DFT results

1. Tl3BSe3 [P21/m]: r2SCAN+rVV10 Tl root mean square displacement (1D RMSD) at 298 K 0.193 Å, B root mean square displacement (1D RMSD) at 298 K 0.148 Å, Se root mean square displacement (1D RMSD) at 298 K 0.171 Å
2. SrCaGa4O8 [Imm2, no. 44]: r2SCAN Sr root mean square displacement (1D RMSD) at 298 K 0.113 Å, Ca root mean square displacement (1D RMSD) at 298 K 0.090 Å, Ga root mean square displacement (1D RMSD) at 298 K 0.079 Å, O root mean square displacement (1D RMSD) at 298 K 0.110 Å
3. AgBi5Te8 [F-43m, no. 216]: r2SCAN+rVV10 Ag root mean square displacement (1D RMSD) at 298 K 0.182 Å, Bi root mean square displacement (1D RMSD) at 298 K 0.174 Å, Te root mean square displacement (1D RMSD) at 298 K 0.167 Å
4. beta-lithium orthotantalate: r2SCAN Li root mean square displacement (1D RMSD) at 298 K 0.120 Å, Ta root mean square displacement (1D RMSD) at 298 K 0.062 Å, O root mean square displacement (1D RMSD) at 298 K 0.078 Å
5. Mg6Se5S [C2/m, no. 12]: r2SCAN Mg root mean square displacement (1D RMSD) at 298 K 0.104 Å, Se root mean square displacement (1D RMSD) at 298 K 0.086 Å, S root mean square displacement (1D RMSD) at 298 K 0.088 Å
6. Cu2InGaSe4 [I-42m, no. 121]: r2SCAN Cu root mean square displacement (1D RMSD) at 298 K 0.133 Å, In root mean square displacement (1D RMSD) at 298 K 0.107 Å, Ga root mean square displacement (1D RMSD) at 298 K 0.100 Å, Se root mean square displacement (1D RMSD) at 298 K 0.099 Å
7. Mn3AlC [Pm-3m]: r2SCAN Mn root mean square displacement (1D RMSD) at 298 K 0.076 Å, Al root mean square displacement (1D RMSD) at 298 K 0.081 Å, C root mean square displacement (1D RMSD) at 298 K 0.067 Å
8. BaSrZn2F8 [I-4, no. 82]: r2SCAN Ba root mean square displacement (1D RMSD) at 298 K 0.107 Å, Sr root mean square displacement (1D RMSD) at 298 K 0.107 Å, Zn root mean square displacement (1D RMSD) at 298 K 0.120 Å, F root mean square displacement (1D RMSD) at 298 K 0.155 Å
9. La2S3 [Pnma]: r2SCAN+rVV10 La root mean square displacement (1D RMSD) at 298 K 0.081 Å, S root mean square displacement (1D RMSD) at 298 K 0.089 Å
10. Cd2Mn3O8 [C2/m, no. 12]: r2SCAN+U Cd root mean square displacement (1D RMSD) at 298 K 0.075 Å, Mn root mean square displacement (1D RMSD) at 298 K 0.060 Å, O root mean square displacement (1D RMSD) at 298 K 0.076 Å
11. Cu6WSiS8 [P63mc, no. 186]: r2SCAN Cu root mean square displacement (1D RMSD) at 298 K 0.115 Å, W root mean square displacement (1D RMSD) at 298 K 0.080 Å, Si root mean square displacement (1D RMSD) at 298 K 0.083 Å, S root mean square displacement (1D RMSD) at 298 K 0.094 Å
12. CdZnSn2Sb4 [I-4, no. 82]: r2SCAN+rVV10 Cd root mean square displacement (1D RMSD) at 298 K 0.141 Å, Zn root mean square displacement (1D RMSD) at 298 K 0.135 Å, Sn root mean square displacement (1D RMSD) at 298 K 0.117 Å, Sb root mean square displacement (1D RMSD) at 298 K 0.117 Å
13. pentavanadium trisilicide [P63/mcm, no. 193]: r2SCAN V root mean square displacement (1D RMSD) at 298 K 0.063 Å, Si root mean square displacement (1D RMSD) at 298 K 0.064 Å
14. La3SbO7 [Cmcm, no. 63]: r2SCAN La root mean square displacement (1D RMSD) at 298 K 0.073 Å, Sb root mean square displacement (1D RMSD) at 298 K 0.055 Å, O root mean square displacement (1D RMSD) at 298 K 0.091 Å
15. Ba2La2Se5 [Cmce, no. 64]: r2SCAN+rVV10 Ba root mean square displacement (1D RMSD) at 298 K 0.104 Å, La root mean square displacement (1D RMSD) at 298 K 0.094 Å, Se root mean square displacement (1D RMSD) at 298 K 0.102 Å
16. calcium stannate [R-3, no. 148]: r2SCAN Ca root mean square displacement (1D RMSD) at 298 K 0.078 Å, Sn root mean square displacement (1D RMSD) at 298 K 0.061 Å, O root mean square displacement (1D RMSD) at 298 K 0.080 Å
17. grossite (calcium dialuminate): r2SCAN Ca root mean square displacement (1D RMSD) at 298 K 0.079 Å, Al root mean square displacement (1D RMSD) at 298 K 0.067 Å, O root mean square displacement (1D RMSD) at 298 K 0.082 Å
18. kröhnkite-type Na2Cd(SeO4)2·2H2O: r2SCAN Na root mean square displacement (1D RMSD) at 298 K 0.166 Å, Cd root mean square displacement (1D RMSD) at 298 K 0.117 Å, H root mean square displacement (1D RMSD) at 298 K 0.176 Å, Se root mean square displacement (1D RMSD) at 298 K 0.103 Å, O root mean square displacement (1D RMSD) at 298 K 0.136 Å
19. Cr3Ir [Pm-3n, no. 223]: r2SCAN Cr root mean square displacement (1D RMSD) at 298 K 0.065 Å, Ir root mean square displacement (1D RMSD) at 298 K 0.059 Å
20. cobalt antimony sulfide [Pbca, no. 61]: r2SCAN Co root mean square displacement (1D RMSD) at 298 K 0.060 Å, Sb root mean square displacement (1D RMSD) at 298 K 0.062 Å, S root mean square displacement (1D RMSD) at 298 K 0.064 Å
21. RuSn2 [I4/mcm, no. 140]: r2SCAN Ru root mean square displacement (1D RMSD) at 298 K 0.085 Å, Sn root mean square displacement (1D RMSD) at 298 K 0.080 Å
22. GaOF [P41212, no. 92]: r2SCAN Ga root mean square displacement (1D RMSD) at 298 K 0.078 Å, O root mean square displacement (1D RMSD) at 298 K 0.086 Å, F root mean square displacement (1D RMSD) at 298 K 0.100 Å
23. SrGeF [R-3m, no. 166]: r2SCAN Sr root mean square displacement (1D RMSD) at 298 K 0.093 Å, Ge root mean square displacement (1D RMSD) at 298 K 0.087 Å, F root mean square displacement (1D RMSD) at 298 K 0.107 Å
24. La3ScS6 [Pnnm]: r2SCAN La root mean square displacement (1D RMSD) at 298 K 0.083 Å, Sc root mean square displacement (1D RMSD) at 298 K 0.090 Å, S root mean square displacement (1D RMSD) at 298 K 0.089 Å
25. NiPtF6 [P-31c, no. 163]: r2SCAN+U Ni root mean square displacement (1D RMSD) at 298 K 0.079 Å, Pt root mean square displacement (1D RMSD) at 298 K 0.069 Å, F root mean square displacement (1D RMSD) at 298 K 0.101 Å
26. Cu4FeGe2S7 [C2, no. 5]: r2SCAN Cu root mean square displacement (1D RMSD) at 298 K 0.119 Å, Fe root mean square displacement (1D RMSD) at 298 K 0.099 Å, Ge root mean square displacement (1D RMSD) at 298 K 0.087 Å, S root mean square displacement (1D RMSD) at 298 K 0.092 Å
27. LuBi2O4I [P4/mmm, no. 123]: r2SCAN Lu root mean square displacement (1D RMSD) at 298 K 0.079 Å, Bi root mean square displacement (1D RMSD) at 298 K 0.075 Å, O root mean square displacement (1D RMSD) at 298 K 0.086 Å, I root mean square displacement (1D RMSD) at 298 K 0.114 Å
28. ordered Hf0.5Zr0.5O2 [I41/a, no. 88]: r2SCAN Hf root mean square displacement (1D RMSD) at 298 K 0.067 Å, Zr root mean square displacement (1D RMSD) at 298 K 0.066 Å, O root mean square displacement (1D RMSD) at 298 K 0.084 Å
29. alpha-manganese telluride: r2SCAN+rVV10 Mn root mean square displacement (1D RMSD) at 298 K 0.124 Å, Te root mean square displacement (1D RMSD) at 298 K 0.100 Å
30. Y2FeRuO7 [Imma, no. 74]: r2SCAN+U Y root mean square displacement (1D RMSD) at 298 K 0.079 Å, Fe root mean square displacement (1D RMSD) at 298 K 0.064 Å, Ru root mean square displacement (1D RMSD) at 298 K 0.054 Å, O root mean square displacement (1D RMSD) at 298 K 0.075 Å
31. BaGa12O19 [P63mc]: r2SCAN Ba root mean square displacement (1D RMSD) at 298 K 0.072 Å, Ga root mean square displacement (1D RMSD) at 298 K 0.064 Å, O root mean square displacement (1D RMSD) at 298 K 0.069 Å
32. cesium dodecachlorododecaborate [R-3, no. 148]: r2SCAN Cs root mean square displacement (1D RMSD) at 298 K 0.222 Å, B root mean square displacement (1D RMSD) at 298 K 0.170 Å, Cl root mean square displacement (1D RMSD) at 298 K 0.210 Å